Relaxed structures from a DFT study of these cases:
- a Si vacancy with added 2 H near the interface of SiO2 on the polar faces of 4H-SiC
- a Si vacancy near the interface of SiO2 on the polar faces of 4H-SiC

They can include metastable forms and reference structures, such as a clean host or a free molecule. Learned potentials proposed many of the starting structures, and made any amorphous part.

A periodic cell (C91H10O63Si119, charge -2), relaxed in r2SCAN:
283
Lattice="11.0972 0 0 -0.4268 11.089 0 -0.8096 0.6209 25.9901" pbc="T T T"
C 4.055 4.628 0.506
C 4.928 1.626 0.644
C 3.166 7.619 0.632
C 7.955 1.035 0.736
C 0.966 5.294 0.728
C 6.152 6.856 0.701
C 8.269 9.021 0.7
C 10.845 0.104 0.761
C 1.88 2.375 0.756
C 10.008 3.045 0.782
C 7.027 3.883 0.776
C 9.177 6.06 0.814
C 0.177 8.282 0.801
C 5.298 9.808 0.78
C 2.312 10.553 0.756
Si 3.62 2.889 1.239
Si 2.748 5.846 1.179
Si 5.733 5.122 1.302
Si 4.872 8.079 1.342
Si 1.889 8.811 1.35
Si 7.027 10.314 1.278
Si 1.454 0.654 1.384
Si 6.59 2.168 1.354
Si 0.6 3.571 1.388
Si 8.731 4.311 1.395
Si -0.232 6.578 1.439
Si 7.848 7.315 1.358
Si 9.977 9.492 1.382
Si 4.029 11.035 1.367
Si 9.626 1.358 1.498
C 2.744 5.835 3.124
C 6.587 2.143 3.233
C 3.614 2.89 3.159
C 5.721 5.104 3.194
C 7.869 7.312 3.233
C 4.872 8.065 3.217
C 1.898 8.798 3.231
C 7.027 10.304 3.19
C 4.028 11.028 3.239
C 1.462 0.66 3.257
C 9.595 1.38 3.326
C 0.612 3.601 3.258
C 8.729 4.348 3.261
C -0.229 6.564 3.286
C 9.992 9.513 3.256
Si 2.334 4.117 3.829
Si 4.442 6.334 3.835
Si 6.585 8.563 3.849
Si 6.164 0.421 3.871
Si 3.178 1.17 3.866
Si 0.203 1.887 3.927
Si 8.291 2.624 3.898
Si 5.302 3.38 3.852
Si 10.438 4.836 3.9
Si 7.431 5.587 3.865
Si 1.489 7.064 3.86
Si 9.574 7.797 3.899
Si 3.6 9.299 3.876
Si 0.61 10.019 3.889
Si 8.719 10.743 3.907
C 5.305 3.375 5.742
C 2.336 4.117 5.73
C 7.434 5.589 5.747
C 4.446 6.336 5.728
C 1.485 7.065 5.746
C 6.582 8.558 5.738
C 6.162 0.409 5.754
C 3.176 1.165 5.759
C 0.194 1.889 5.791
C 8.289 2.623 5.768
C 10.436 4.841 5.768
C 9.576 7.799 5.772
C 3.6 9.296 5.76
C 0.611 10.022 5.773
C 8.716 10.746 5.778
Si 1.473 0.661 6.418
Si 9.571 1.387 6.399
Si 6.577 2.131 6.392
Si 3.605 2.886 6.401
Si 0.633 3.621 6.394
Si 8.72 4.353 6.387
Si 5.722 5.106 6.38
Si 2.755 5.835 6.395
Si -0.225 6.571 6.387
Si 7.856 7.32 6.386
Si 4.878 8.059 6.393
Si 1.898 8.791 6.403
Si 9.999 9.524 6.418
Si 7.007 10.269 6.417
Si 4.03 11.018 6.408
C 8.723 4.349 8.248
C 5.719 5.109 8.25
C -0.221 6.575 8.249
C 7.853 7.326 8.247
C 1.469 0.664 8.295
C 9.571 1.384 8.256
C 6.571 2.123 8.257
C 3.605 2.881 8.288
C 0.637 3.621 8.26
C 2.751 5.832 8.276
C 4.878 8.058 8.272
C 1.895 8.793 8.276
C 9.998 9.528 8.29
C 7.006 10.274 8.292
C 4.026 11.015 8.289
Si 7.865 0.915 8.937
Si 1.902 2.394 8.941
Si 10.031 3.098 8.866
Si 6.983 3.853 8.856
Si 4.027 4.605 8.938
Si 1.046 5.34 8.928
Si 9.151 6.107 8.854
Si 6.157 6.831 8.931
Si 3.176 7.559 8.935
Si 0.187 8.294 8.92
Si 8.28 9.037 8.946
Si 2.324 10.515 8.933
Si -0.676 11.258 8.928
Si 4.877 1.646 8.958
Si 5.302 9.777 8.957
C 10.05 3.083 10.714
C 6.975 3.847 10.695
C 9.148 6.11 10.683
C 7.868 0.922 10.812
C 1.901 2.399 10.839
C 4.03 4.605 10.835
C 1.046 5.332 10.826
C 6.156 6.83 10.808
C 3.174 7.561 10.805
C 0.178 8.288 10.799
C 8.277 9.037 10.823
C 5.297 9.781 10.833
C 2.315 10.518 10.81
C -0.679 11.266 10.81
C 4.873 1.648 10.871
Si 8.727 4.348 11.118
Si 1.461 0.663 11.426
Si 5.768 5.102 11.419
Si -0.272 6.546 11.41
Si 1.888 8.785 11.434
Si 9.986 9.531 11.413
Si 9.564 1.416 11.476
Si 6.606 2.159 11.471
Si 3.599 2.896 11.516
Si 0.596 3.613 11.473
Si 2.76 5.849 11.477
Si 7.855 7.303 11.503
Si 4.893 8.063 11.548
Si 6.999 10.269 11.531
Si 4.023 10.986 11.497
C 8.744 4.287 12.835
C 1.464 0.668 13.285
C 5.813 5.087 13.288
C -0.252 6.519 13.32
C 7.972 7.167 13.317
C 1.845 8.803 13.307
C 9.989 9.544 13.283
C 7.019 10.402 13.314
C 6.598 2.198 13.395
C 0.566 3.611 13.425
C 2.779 5.831 13.381
C 4.784 8.032 13.351
C 4.007 10.98 13.399
C 9.593 1.438 13.452
C 3.575 2.91 13.476
Si 9.552 7.778 13.74
Si 7.657 5.441 13.789
Si 6.186 0.405 13.939
Si 8.349 2.853 13.889
Si 10.189 4.773 13.854
Si 4.579 6.365 13.909
Si 1.441 7.065 13.884
Si 0.591 10.032 13.876
Si 8.646 10.755 13.901
Si 3.167 1.127 13.963
Si 0.209 1.865 13.999
Si 5.346 3.428 13.962
Si 2.246 4.187 14.042
Si 3.584 9.18 13.996
H 6.679 8.384 15.071
C 8.728 4.382 15.155
H 1.239 7.165 15.343
O 9.617 7.949 15.54
O 6.027 0.483 15.578
O 2.945 0.992 15.604
O 5.491 3.62 15.611
O 4.764 6.173 15.568
O 0.621 10.178 15.552
O 8.723 10.515 15.577
O 0.416 1.641 15.676
O 2.004 4.46 15.682
O 3.304 8.954 15.654
H -0.58 8.059 15.898
O 7.032 8.4 15.989
Si 1.516 0.52 16.213
H 8.718 4.426 16.242
Si 8.462 9.073 16.213
Si 5.186 4.928 16.504
Si 6.203 0.793 17.116
H 10.383 1.716 17.063
Si 2.421 5.131 17.094
O 2.448 6.748 17.119
Si 3.092 8.247 17.088
O 7.422 1.837 17.331
O 3.9 4.581 17.446
O 6.286 5.277 17.649
O 8.94 8.985 17.744
O 4.872 1.48 17.767
O 4.541 8.208 17.805
O 1.214 11.484 17.827
O 10.001 1.533 17.938
O 6.1 10.463 17.863
O 2.076 9.075 18.071
O 1.512 4.593 18.336
Si 8.601 2.169 18.374
O 8.745 3.786 18.547
Si 5.612 9.102 18.594
O 8.989 6.502 18.712
Si 8.446 8.017 18.945
Si 1.497 10.313 18.93
O 6.84 8.126 18.999
Si 4.559 2.238 19.16
Si 5.879 5.061 19.231
O 2.99 2.605 19.317
O 5.482 3.51 19.455
Si 8.703 5.098 19.489
Si 1.883 3.719 19.654
H 4.843 5.971 19.71
O 0.096 10.018 19.686
O 8.169 1.462 19.776
O 4.924 9.58 19.975
O 7.224 5.27 20.123
O 2.543 10.656 20.148
O 0.519 3.023 20.201
O 4.978 1.186 20.313
O 9.07 8.589 20.313
O 9.786 4.894 20.671
Si 4.093 10.77 20.653
Si -0.987 9.706 20.838
O 2.429 4.665 20.89
Si 8.672 1.178 21.274
Si -0.524 3.622 21.298
O 9.264 11.002 21.319
O 9.521 2.489 21.735
O 1.047 6.712 21.766
O -0.226 9.045 22.112
O 7.356 0.938 22.213
Si 1.647 5.258 22.183
O 4.531 10.663 22.217
O 0.404 4.231 22.506
Si 0.189 7.645 22.774
Si 5.624 11.525 23.062
O 9.958 6.801 23.21
O 2.528 5.517 23.517
O 5.216 1.569 23.827
O 8.83 4.455 24.097
O 1.137 7.908 24.066
O 4.097 3.696 24.223
O 9.76 2.028 24.319
O 5.075 5.986 24.312
O 3.929 8.176 24.273
O 6.667 8.246 24.28
O 2.378 10.108 24.334
O 8.705 10.371 24.334
O 6.161 10.655 24.302
O -0.005 11.238 24.333
O 2.62 1.574 24.364
Si 9.584 5.874 24.475
Si 3.673 5.173 24.617
Si 4.072 2.199 24.754
Si 5.315 7.508 24.829
Si 2.437 8.555 24.78
Si 7.31 9.669 24.841
Si 1.494 11.313 24.909
Si 9.628 11.622 24.892
Si 8.794 3.118 25.05
O 7.439 2.139 25.323
O -0.099 5.662 25.285
O 8.536 6.756 25.352
H 0.988 3.007 25.651
H 6.249 4.491 25.672
H -0.652 8.857 25.696
H 4.457 10.44 25.678

A periodic cell (C91H10O63Si119, charge -2), relaxed in r2SCAN:
283
Lattice="11.0972 0 0 -0.4268 11.089 0 -0.8096 0.6209 25.9901" pbc="T T T"
C 4.063 4.621 0.496
C 4.94 1.614 0.622
C 3.172 7.621 0.638
C 7.953 1.038 0.731
C 1.879 2.374 0.749
C 0.966 5.294 0.723
C 6.154 6.855 0.702
C 8.268 9.026 0.693
C 2.313 10.554 0.749
C 10.845 0.107 0.759
C 10.003 3.047 0.776
C 7.027 3.884 0.778
C 9.176 6.062 0.812
C 0.177 8.284 0.797
C 5.301 9.806 0.773
Si 3.625 2.881 1.221
Si 2.751 5.843 1.169
Si 5.733 5.122 1.301
Si 4.876 8.079 1.342
Si 1.889 8.813 1.346
Si 7.026 10.317 1.272
Si 1.454 0.655 1.378
Si 6.589 2.168 1.35
Si 0.598 3.571 1.381
Si 8.729 4.313 1.394
Si -0.232 6.579 1.435
Si 7.847 7.319 1.354
Si 9.975 9.495 1.377
Si 4.031 11.034 1.357
Si 9.625 1.36 1.491
C 3.61 2.889 3.148
C 2.739 5.836 3.118
C 6.58 2.146 3.231
C 5.715 5.107 3.193
C 7.864 7.316 3.231
C 4.867 8.068 3.217
C 1.891 8.801 3.228
C 7.021 10.308 3.186
C 4.023 11.03 3.232
C 1.456 0.663 3.253
C 9.588 1.383 3.322
C 0.605 3.603 3.254
C 8.723 4.352 3.26
C -0.235 6.567 3.283
C 9.986 9.516 3.253
Si 5.295 3.381 3.846
Si 2.328 4.117 3.82
Si 4.435 6.337 3.83
Si 6.579 8.567 3.846
Si 6.157 0.424 3.867
Si 3.172 1.172 3.859
Si 0.196 1.89 3.923
Si 8.284 2.627 3.895
Si 10.432 4.839 3.897
Si 7.425 5.591 3.862
Si 1.483 7.067 3.855
Si 9.568 7.8 3.896
Si 3.593 9.302 3.872
Si 0.603 10.022 3.885
Si 8.712 10.746 3.904
C 5.292 3.378 5.738
C 2.323 4.12 5.724
C 7.423 5.594 5.745
C 4.433 6.341 5.724
C 1.473 7.071 5.743
C 6.57 8.563 5.736
C 6.15 0.413 5.751
C 3.163 1.169 5.755
C 0.181 1.895 5.79
C 8.278 2.627 5.766
C 10.424 4.847 5.767
C 9.565 7.805 5.771
C 3.586 9.301 5.757
C 0.597 10.028 5.772
C 8.703 10.752 5.777
Si 1.459 0.666 6.416
Si 9.559 1.392 6.399
Si 6.564 2.135 6.387
Si 3.591 2.89 6.396
Si 0.62 3.627 6.392
Si 8.707 4.358 6.384
Si 5.708 5.109 6.373
Si 2.741 5.839 6.39
Si -0.237 6.577 6.386
Si 7.843 7.326 6.382
Si 4.863 8.065 6.388
Si 1.883 8.797 6.4
Si 9.986 9.529 6.417
Si 6.994 10.274 6.414
Si 4.016 11.023 6.404
C 8.706 4.356 8.246
C 5.699 5.114 8.242
C 7.835 7.334 8.245
C 1.45 0.67 8.297
C 9.553 1.39 8.259
C 6.554 2.128 8.255
C 3.586 2.887 8.284
C 0.619 3.63 8.261
C 2.729 5.838 8.273
C -0.239 6.584 8.251
C 4.856 8.066 8.266
C 1.872 8.801 8.276
C 9.979 9.535 8.293
C 6.989 10.28 8.291
C 4.007 11.021 8.286
Si 6.965 3.861 8.849
Si 7.846 0.92 8.937
Si 1.882 2.402 8.94
Si 10.013 3.105 8.867
Si 4.005 4.613 8.932
Si 1.024 5.351 8.932
Si 9.133 6.115 8.852
Si 6.135 6.836 8.919
Si 3.152 7.566 8.929
Si 0.165 8.303 8.926
Si 8.26 9.044 8.945
Si 2.305 10.522 8.932
Si -0.695 11.264 8.932
Si 4.857 1.653 8.952
Si 5.284 9.784 8.952
C 10.027 3.09 10.719
C 6.953 3.857 10.686
C 9.123 6.12 10.682
C 7.846 0.926 10.819
C 1.876 2.409 10.839
C 4.002 4.616 10.829
C 1.016 5.348 10.836
C 6.125 6.837 10.788
C 3.14 7.57 10.794
C 0.148 8.301 10.813
C 8.253 9.045 10.829
C 5.277 9.79 10.829
C 2.293 10.527 10.811
C -0.704 11.272 10.823
C 4.85 1.657 10.863
Si 8.702 4.358 11.116
Si 1.441 0.673 11.429
Si 5.74 5.112 11.405
Si -0.307 6.562 11.429
Si 1.864 8.794 11.441
Si 9.956 9.539 11.429
Si 9.541 1.425 11.477
Si 6.582 2.172 11.46
Si 3.575 2.906 11.509
Si 0.574 3.627 11.476
Si 2.734 5.863 11.481
Si 7.817 7.306 11.489
Si 4.861 8.068 11.531
Si 6.974 10.27 11.537
Si 4.003 10.995 11.491
C 8.72 4.299 12.833
C 1.442 0.678 13.289
C 5.784 5.095 13.269
C 7.913 7.174 13.292
C 4.745 8.039 13.314
C 1.815 8.817 13.314
C 9.949 9.559 13.327
C 6.998 10.415 13.334
C 6.575 2.213 13.374
C 0.542 3.632 13.431
C 2.75 5.848 13.385
C -0.303 6.55 13.353
C 3.993 10.991 13.391
C 9.576 1.457 13.496
C 3.549 2.92 13.464
Si 7.616 5.454 13.774
Si 9.465 7.795 13.76
Si 6.158 0.434 13.94
Si 8.313 2.877 13.891
Si 5.317 3.439 13.943
Si 10.156 4.792 13.861
Si 4.566 6.385 13.903
Si 1.408 7.082 13.906
Si 0.57 10.043 13.896
Si 8.618 10.778 13.864
Si 3.155 1.135 13.952
Si 0.211 1.89 14.007
Si 2.23 4.204 14.045
Si 3.573 9.185 13.991
C 8.685 4.403 15.153
H 1.214 7.174 15.366
O 6.032 0.573 15.568
O 2.96 0.985 15.593
O 5.465 3.62 15.586
O 4.765 6.172 15.554
O 9.355 7.948 15.571
O 3.295 8.958 15.635
O 0.582 10.214 15.564
O 0.455 1.68 15.69
O 2.01 4.455 15.688
O 8.65 10.528 15.724
H 10.204 7.878 16.046
Si 1.545 0.529 16.226
H 8.663 4.451 16.238
H 8.89 11.276 16.379
Si 5.191 4.929 16.489
Si 8.315 9.027 16.45
O 6.83 8.615 16.657
H 10.404 1.78 16.913
Si 6.145 0.892 17.116
Si 2.438 5.133 17.098
O 2.462 6.745 17.112
Si 3.151 8.234 17.079
O 7.254 2.056 17.39
O 3.918 4.59 17.449
O 9.717 1.335 17.458
O 6.327 5.241 17.608
O 4.768 1.508 17.728
O 4.61 8.166 17.734
O 9.165 8.971 17.831
O 1.224 11.489 17.837
O 6.207 10.649 17.872
O 2.114 9.073 18.03
Si 8.575 2.172 18.284
O 1.532 4.566 18.334
Si 5.885 9.051 18.259
O 8.993 3.73 18.487
O 9.109 6.46 18.692
Si 1.587 10.304 18.924
Si 8.598 7.981 19.018
O 7.01 8.154 19.111
Si 4.567 2.221 19.168
Si 5.944 5.034 19.198
O 3.003 2.575 19.37
O 5.468 3.514 19.448
Si 8.826 5.045 19.44
O 8.327 1.424 19.696
Si 1.905 3.701 19.659
H 4.98 6.004 19.708
O 5.08 9.556 19.701
O 0.207 10.042 19.737
O 7.334 5.144 20.036
O 2.686 10.626 20.08
O 5.09 1.149 20.25
O 0.542 2.981 20.185
O 9.285 8.472 20.385
Si 4.283 10.671 20.48
O 9.851 4.862 20.672
O 2.436 4.662 20.884
Si -0.869 9.683 20.878
Si 8.731 1.137 21.231
Si -0.483 3.579 21.3
O 9.306 10.949 21.3
O 9.562 2.445 21.725
O 1.062 6.69 21.79
O 7.401 0.927 22.149
O 4.685 10.542 22.07
Si 1.664 5.234 22.189
O -0.116 9.075 22.183
O 0.438 4.186 22.512
Si 0.225 7.635 22.803
Si 5.656 11.475 22.97
O 9.971 6.813 23.216
O 2.554 5.467 23.518
O 5.175 1.492 23.718
O 8.825 4.461 24.088
O 1.167 7.855 24.106
O 4.184 3.681 24.226
O 9.736 2.027 24.319
O 5.09 5.991 24.309
O 3.943 8.187 24.278
O 6.675 8.249 24.282
O 2.366 10.102 24.325
O 8.725 10.362 24.336
O 6.191 10.669 24.262
O -0.002 11.266 24.325
O 2.627 1.582 24.358
Si 9.582 5.877 24.471
Si 3.708 5.148 24.612
Si 4.106 2.168 24.711
Si 5.324 7.512 24.828
Si 2.451 8.556 24.789
Si 7.316 9.675 24.829
Si 1.498 11.32 24.898
Si 9.628 11.627 24.889
Si 8.775 3.125 25.042
O 7.407 2.16 25.316
O -0.106 5.649 25.284
O 8.535 6.756 25.351
H 0.983 3.004 25.644
H 6.248 4.493 25.675
H -0.654 8.859 25.693
H 4.465 10.437 25.669

A periodic cell (C91H10O63Si119, charge -2), relaxed in r2SCAN:
283
Lattice="11.0972 0 0 -0.4268 11.089 0 -0.8096 0.6209 25.9901" pbc="T T T"
C 4.062 4.62 0.497
C 4.937 1.613 0.62
C 3.169 7.621 0.635
C 7.95 1.038 0.729
C 1.877 2.375 0.747
C 0.964 5.294 0.721
C 6.151 6.856 0.701
C 8.265 9.026 0.693
C 2.309 10.554 0.747
C 10.842 0.107 0.756
C 10.001 3.047 0.773
C 7.024 3.885 0.778
C 9.174 6.062 0.81
C 0.174 8.284 0.795
C 5.298 9.806 0.772
Si 3.623 2.881 1.22
Si 2.748 5.844 1.167
Si 6.586 2.168 1.349
Si 5.732 5.123 1.302
Si 4.872 8.08 1.34
Si 1.886 8.813 1.343
Si 7.023 10.317 1.27
Si 1.45 0.655 1.376
Si 0.595 3.572 1.38
Si 8.727 4.314 1.393
Si -0.234 6.58 1.433
Si 7.845 7.319 1.353
Si 9.973 9.495 1.376
Si 4.027 11.034 1.355
Si 9.622 1.361 1.49
C 3.607 2.89 3.147
C 2.736 5.837 3.116
C 6.577 2.147 3.229
C 5.713 5.108 3.192
C 7.861 7.317 3.229
C 4.864 8.07 3.215
C 1.888 8.803 3.226
C 7.018 10.309 3.185
C 4.019 11.031 3.231
C 1.452 0.664 3.251
C 9.585 1.384 3.32
C 0.602 3.604 3.252
C 8.721 4.353 3.258
C -0.237 6.568 3.281
C 9.983 9.518 3.252
Si 5.292 3.382 3.845
Si 2.325 4.119 3.819
Si 4.431 6.338 3.828
Si 6.576 8.569 3.845
Si 6.153 0.425 3.865
Si 3.168 1.173 3.858
Si 0.193 1.892 3.922
Si 8.281 2.628 3.893
Si 10.43 4.841 3.896
Si 7.422 5.592 3.861
Si 1.48 7.069 3.853
Si 9.566 7.802 3.895
Si 3.589 9.304 3.87
Si 0.6 10.024 3.884
Si 8.709 10.748 3.902
C 6.146 0.415 5.749
C 5.288 3.38 5.736
C 2.32 4.123 5.723
C 7.42 5.596 5.743
C 4.429 6.343 5.723
C 1.47 7.074 5.74
C 6.567 8.566 5.733
C 3.159 1.172 5.753
C 0.177 1.898 5.79
C 8.274 2.629 5.764
C 10.421 4.85 5.766
C 9.562 7.807 5.769
C 3.581 9.304 5.755
C 0.594 10.031 5.771
C 8.701 10.754 5.775
Si 1.454 0.669 6.416
Si 9.555 1.394 6.398
Si 6.561 2.137 6.385
Si 3.587 2.893 6.394
Si 0.617 3.63 6.392
Si 8.705 4.36 6.382
Si 5.704 5.112 6.369
Si 2.737 5.843 6.389
Si -0.239 6.58 6.386
Si 7.841 7.329 6.38
Si 4.859 8.069 6.384
Si 1.879 8.8 6.4
Si 9.983 9.532 6.417
Si 6.991 10.277 6.411
Si 4.011 11.026 6.401
C 8.704 4.357 8.243
C 5.695 5.117 8.238
C 7.833 7.337 8.241
C 1.444 0.674 8.297
C 9.55 1.393 8.258
C 6.551 2.132 8.252
C 3.58 2.891 8.283
C 0.616 3.635 8.263
C 2.725 5.844 8.272
C -0.24 6.588 8.25
C 4.851 8.071 8.262
C 1.867 8.805 8.276
C 9.975 9.539 8.291
C 6.986 10.285 8.287
C 4.001 11.027 8.283
Si 6.962 3.865 8.844
Si 9.132 6.116 8.848
Si 7.844 0.924 8.936
Si 4.853 1.658 8.948
Si 1.877 2.405 8.94
Si 10.01 3.106 8.868
Si 4 4.617 8.927
Si 1.021 5.356 8.937
Si 6.131 6.841 8.909
Si 3.147 7.572 8.928
Si 0.159 8.307 8.93
Si 8.257 9.049 8.945
Si 5.28 9.792 8.944
Si 2.298 10.526 8.932
Si -0.701 11.266 8.936
C 10.026 3.091 10.72
C 6.951 3.861 10.683
C 9.124 6.119 10.673
C 7.842 0.933 10.818
C 1.87 2.413 10.84
C 3.996 4.62 10.824
C 1.014 5.355 10.847
C 6.118 6.843 10.776
C 3.137 7.58 10.798
C 0.141 8.305 10.815
C 8.246 9.048 10.824
C 5.272 9.802 10.819
C 2.285 10.532 10.81
C -0.711 11.272 10.827
C 4.845 1.664 10.86
Si 8.703 4.361 11.113
Si 1.43 0.675 11.433
Si 5.737 5.116 11.382
Si -0.317 6.57 11.445
Si 1.85 8.801 11.443
Si 9.946 9.537 11.448
Si 9.537 1.425 11.486
Si 6.578 2.177 11.458
Si 3.568 2.909 11.502
Si 0.57 3.631 11.481
Si 2.734 5.871 11.481
Si 7.819 7.304 11.478
Si 4.863 8.085 11.506
Si 6.972 10.275 11.533
Si 3.994 11.003 11.485
C 8.721 4.29 12.83
C 1.431 0.682 13.293
C 5.776 5.101 13.253
C 7.905 7.164 13.26
C 4.745 8.075 13.301
C 1.801 8.824 13.317
C 9.933 9.557 13.334
C 6.984 10.422 13.325
C 6.565 2.226 13.377
C 0.539 3.639 13.438
C 2.763 5.859 13.418
C -0.321 6.556 13.353
C 3.981 11.001 13.386
C 9.564 1.452 13.509
C 3.544 2.925 13.461
Si 7.626 5.463 13.751
Si 4.579 6.414 13.794
Si 6.151 0.439 13.932
Si 8.312 2.879 13.895
Si 5.306 3.451 13.923
Si 10.15 4.808 13.863
Si 1.378 7.092 13.92
Si 9.43 7.796 13.872
Si 0.543 10.044 13.911
Si 8.605 10.761 13.89
Si 3.141 1.141 13.952
Si 0.199 1.893 14.013
Si 2.229 4.198 14.049
Si 3.544 9.207 13.978
C 8.674 4.408 15.149
H 1.215 7.172 15.37
O 9.282 7.92 15.52
O 6.012 0.591 15.559
O 2.957 1.015 15.596
O 5.443 3.707 15.572
O 5.127 6.348 15.609
O 3.315 8.973 15.632
O 0.596 10.237 15.571
O 0.447 1.697 15.695
O 2.048 4.437 15.7
O 8.566 10.469 15.714
H 5.639 7.169 15.893
Si 1.54 0.55 16.23
H 8.662 4.468 16.235
Si 8.325 8.87 16.385
H 8.862 11.159 16.371
Si 5.304 4.945 16.562
O 6.793 8.475 16.632
H 10.4 1.776 16.937
Si 6.172 0.862 17.11
Si 2.443 5.162 17.09
O 2.462 6.769 17.056
Si 3.115 8.269 17.079
O 7.283 2.024 17.381
O 3.966 4.723 17.424
O 9.766 1.335 17.54
O 4.803 1.488 17.739
O 6.408 5.233 17.692
O 4.586 8.134 17.716
O 9.06 8.978 17.836
O 6.222 10.59 17.82
O 1.233 11.512 17.842
O 2.108 9.094 18.047
Si 8.59 2.158 18.305
O 1.578 4.59 18.341
Si 5.871 9.017 18.251
O 8.971 3.726 18.52
O 9.07 6.453 18.729
Si 1.566 10.327 18.934
Si 8.56 7.982 19.017
O 6.959 8.113 19.132
Si 4.584 2.204 19.172
O 3.025 2.588 19.34
Si 5.984 5.02 19.286
O 5.478 3.504 19.447
Si 8.836 5.04 19.478
O 8.293 1.416 19.713
Si 1.929 3.707 19.662
O 5.035 9.563 19.661
O 0.183 10.053 19.731
H 5.008 5.992 19.765
O 7.359 5.107 20.134
O 2.662 10.64 20.098
O 0.57 2.98 20.18
O 5.084 1.144 20.271
O 9.246 8.483 20.385
Si 4.265 10.665 20.482
O 9.895 4.863 20.68
O 2.461 4.656 20.893
Si -0.891 9.68 20.871
Si 8.726 1.136 21.24
Si -0.458 3.568 21.301
O 9.299 10.949 21.315
O 9.575 2.442 21.714
O 1.065 6.676 21.79
O 4.697 10.521 22.063
O 7.399 0.935 22.166
Si 1.676 5.227 22.195
O -0.121 9.062 22.164
O 0.464 4.164 22.517
Si 0.224 7.628 22.794
Si 5.652 11.468 22.971
O 9.971 6.806 23.211
O 2.561 5.471 23.524
O 5.159 1.48 23.711
O 8.824 4.459 24.086
O 1.165 7.859 24.096
O 4.187 3.679 24.224
O 9.731 2.025 24.315
O 5.094 5.989 24.311
O 3.941 8.184 24.276
O 6.673 8.248 24.282
O 2.366 10.104 24.323
O 8.72 10.361 24.334
O 6.184 10.666 24.266
O -0.006 11.262 24.323
O 2.619 1.585 24.358
Si 9.581 5.875 24.469
Si 3.713 5.146 24.617
Si 4.101 2.165 24.709
Si 5.322 7.511 24.828
Si 2.448 8.556 24.785
Si 7.313 9.674 24.83
Si 1.494 11.32 24.897
Si 9.625 11.625 24.887
Si 8.772 3.124 25.04
O 7.402 2.161 25.313
O -0.107 5.65 25.281
O 8.534 6.755 25.348
H 0.98 3.005 25.643
H 6.247 4.494 25.674
H -0.658 8.86 25.69
H 4.461 10.438 25.668
